Simulation summary

We ran DFT-PBEsol on a 2D slab of PdPtTa4S4Se8 (remark: doubtful: it includes the strain energy of another functional's geometry) and found that its E_mix (reference: PdTa2S2Se4 and PtTa2S2Se4 sheets of the same type) is -0.485 meV atom⁻¹.